DFT results

[transition-state theory on RPBE//r2SCAN+rVV10] Si₀.₅Ge₀.₅(100) with each Si–Ge dimer capped by OH at Si and H at Ge, alternating sides along the row, etch step (*Ge)(*GeH)(*Si)Si(OH) + HBr(g) → (*Ge)(*GeH)(*Si)SiBr + H2O(g) (HBr replacing OH), attack on the 1.66 Å bond of Si, initial distances to O, Si, Ge and Ge of 1.66, 2.36, 2.40 and 2.47 Å respectively, 1.22 nm² slab cell (remark: r2SCAN+rVV10 missed its lab check on barriers; one random arrangement of the alloy): log10(r/s⁻¹) for barrier crossing per vacant site from the gas at 1 Torr and 25 °C = -12.0, log10(r/s⁻¹) for barrier crossing per vacant site from the gas at 1 Torr and 250 °C = -6.0, log10(r/s⁻¹) for barrier crossing per vacant site from the gas at 1 Torr and 600 °C = -2.7
[transition-state theory on HSE06-D3(BJ)//r2SCAN+rVV10 with a ωB97M-V cluster correction] α-quartz SiO2(0001) with 9.7 geminal silanols per nm², etch step (*O)SiF3 + H2(g) → *OH + SiHF3(g) (H2 breaking the last Si-O back bond; once the site has reacted with 1 HF), 1.44 nm² cell (remark: r2SCAN+rVV10 missed its lab check on barriers): log10(r/s⁻¹) for barrier crossing per vacant site from the gas at 1 Torr and 25 °C = -34.8, log10(r/s⁻¹) for barrier crossing per vacant site from the gas at 1 Torr and 250 °C = -18.6, log10(r/s⁻¹) for barrier crossing per vacant site from the gas at 1 Torr and 600 °C = -10.1
[transition-state theory on HSE06-D3(BJ)//r2SCAN+rVV10] (10-10) face of AlN with one F adsorbed on each topmost Al site and one H on each topmost N site, etch step *NH + HBr(g) → Br (on 1 Al) + *NH-H (HBr splitting its H-Br bond), A_cell = 0.93 nm² (remark: not checked against measurements): log10(r/s⁻¹) for barrier crossing per vacant site from the gas at 1 Torr and 25 °C = -29.1, log10(r/s⁻¹) for barrier crossing per vacant site from the gas at 1 Torr and 250 °C = -15.7, log10(r/s⁻¹) for barrier crossing per vacant site from the gas at 1 Torr and 600 °C = -8.5, log10 of the rate constant in s⁻¹ for passage from the adsorbed state through the TS at 25 °C = -26.9, log10 of the rate constant in s⁻¹ for passage from the adsorbed state through the TS at 250 °C = -10.5, log10 of the rate constant in s⁻¹ for passage from the adsorbed state through the TS at 600 °C = -1.8
[transition-state theory on HSE06-D3(BJ)//r2SCAN+rVV10] Si(100)-(2×1) slab fully Cl-capped at the dimers, one Cl per dimer atom, etch step (*Si)2(*SiCl)Si• + BCl3(g) → (*Si)2(*SiCl)SiCl + BCl2(g) (the dangling bond taking Cl from BCl3), 1.18 nm² slab cell (remark: this method missed its lab check on barriers; semilocal DFT tends to lower or remove radicals' barriers; the products lie above the transition state): log10(rate/s⁻¹) per free site, from the gas at 1 Torr and 25 °C = -11.4, log10(rate/s⁻¹) per free site, from the gas at 1 Torr and 250 °C = -5.4, log10(rate/s⁻¹) per free site, from the gas at 1 Torr and 600 °C = -2.1, lg(k/s⁻¹) at 25 °C, reactant already adsorbed = -6.5, lg(k/s⁻¹) at 250 °C, reactant already adsorbed = 1.8, lg(k/s⁻¹) at 600 °C, reactant already adsorbed = 6.2
[transition-state theory on HSE06-D3(BJ)//r2SCAN+rVV10] F/Ge(111) at a coverage of one F on every top-layer Ge atom, etch step (*Ge)3GeF + HF(g) → (*Ge)2GeF2 + *GeH (HF breaking the Ge-Ge back bond), A_cell = 1.25 nm² (remark: r2SCAN+rVV10 missed its lab check on barriers; a structure isn't fully relaxed): log10(r/s⁻¹) for barrier crossing per vacant site from the gas at 1 Torr and 25 °C = -26.3, log10(r/s⁻¹) for barrier crossing per vacant site from the gas at 1 Torr and 250 °C = -13.9, log10(r/s⁻¹) for barrier crossing per vacant site from the gas at 1 Torr and 600 °C = -7.2
[transition-state theory on r2SCAN+rVV10] amorphous form of AlF₃, ligand transfer F* + SiCl4 → Cl* + SiFCl3, which hands Cl to a top Al atom (originally bonded to 5 F), 1.39 nm² slab cell (remark: this method missed its lab check on barriers; a higher saddle may lie on the way; one site of one small amorphous model; the barrier may be largely the molecule's release from another site): log10(rate/s⁻¹) per free site, from the gas at 1 Torr and 150 °C = -4.6, log10(rate/s⁻¹) per free site, from the gas at 1 Torr and 250 °C = -3.6, log10(rate/s⁻¹) per free site, from the gas at 1 Torr and 350 °C = -2.9, lg(k/s⁻¹) at 150 °C, reactant already adsorbed = -1.4, lg(k/s⁻¹) at 250 °C, reactant already adsorbed = 1.1, lg(k/s⁻¹) at 350 °C, reactant already adsorbed = 2.8
[transition-state theory on RPBE//r2SCAN+rVV10] a-Si₃N₄ surface at coverages of 4.3 nm⁻² for NH₂ and 4.3 nm⁻² for NH, etch step (*N)2SiF2 + HF(g) → (*N)SiF3 + *NH (HF breaking the Si-N back bond, with a neighbouring group of the surface as the proton's relay; once the site has reacted with 1 HF), attack on the 1.73 Å bond of the Si with pre-reaction bonds to F (1.59, 1.61 Å) and N (1.73, 1.75 Å), in a cell of 1.16 nm² (remark: r2SCAN+rVV10 missed its lab check on barriers; its edge-sharing tetrahedra may be unusually reactive; one patch of a glass that a learned potential made; one site of one small amorphous model; the surface is metastable, as it has a lower form): log10(r/s⁻¹) for barrier crossing per vacant site from the gas at 1 Torr and 25 °C = -29.1, log10(r/s⁻¹) for barrier crossing per vacant site from the gas at 1 Torr and 250 °C = -15.8, log10(r/s⁻¹) for barrier crossing per vacant site from the gas at 1 Torr and 600 °C = -8.6, log10 of the rate constant in s⁻¹ for passage from the adsorbed state through the TS at 25 °C = -25.0, log10 of the rate constant in s⁻¹ for passage from the adsorbed state through the TS at 250 °C = -9.2, log10 of the rate constant in s⁻¹ for passage from the adsorbed state through the TS at 600 °C = -0.8
[transition-state theory on ωB97M-V//r2SCAN+rVV10 with a CCSD(T) cluster correction] H-covered 4H-SiC(0001), reaction SiCl2(g) + H* → SiHCl2* (insertion in a surface bond) at a surface Si atom, 0.98 nm² cell (remark: not checked against measurements): log10(rate/s⁻¹) per free site from the gas at 1 Torr, 1100 °C = -0.7, log10(rate/s⁻¹) per free site from the gas at 1 Torr, 1350 °C = -0.3, log10(rate/s⁻¹) per free site from the gas at 1 Torr, 1600 °C = 0.1
[transition-state theory on rev-vdW-DF2//r2SCAN+rVV10] F-terminated α-Al₂O₃(0001) (15.3 F/nm²), ligand transfer F* + SiCl4 → Cl* + SiFCl3, which hands Cl to a top Al atom (originally bonded to 3 O and 3 F; already with 1 Cl in place of as many F), 1.37 nm² slab cell (remark: r2SCAN+rVV10 missed its lab check on barriers; a higher saddle may lie on the way; a surface atom is also pulled from its site): log10(rate/s⁻¹) per free site, from the gas at 1 Torr and 150 °C = -24.3, log10(rate/s⁻¹) per free site, from the gas at 1 Torr and 250 °C = -19.2, log10(rate/s⁻¹) per free site, from the gas at 1 Torr and 350 °C = -15.7, lg(k/s⁻¹) at 150 °C, reactant already adsorbed = -16.1, lg(k/s⁻¹) at 250 °C, reactant already adsorbed = -10.5, lg(k/s⁻¹) at 350 °C, reactant already adsorbed = -6.7
[transition-state theory on rev-vdW-DF2//r2SCAN+rVV10] clean Ge(001) 2×1, reaction Si2H6(g) → Si2H5* + H* (dissociative adsorption; Si2H5 goes to the Ge atom and H to the Ga atom) at the two atoms of one dimer (bare Ge and bare Ga), in-plane supercell area 2.56 nm² (remark: r2SCAN+rVV10 missed its lab check on barriers): log10(rate/s⁻¹) per free site from the gas at 1 Torr, 300 °C = -0.8, log10(rate/s⁻¹) per free site from the gas at 1 Torr, 400 °C = -0.4, log10(rate/s⁻¹) per free site from the gas at 1 Torr, 500 °C = 0.0, common logarithm of the rate constant in s⁻¹ for the adsorbed reactant to cross the barrier at 300 °C = 6.1, common logarithm of the rate constant in s⁻¹ for the adsorbed reactant to cross the barrier at 400 °C = 7.0, common logarithm of the rate constant in s⁻¹ for the adsorbed reactant to cross the barrier at 500 °C = 7.7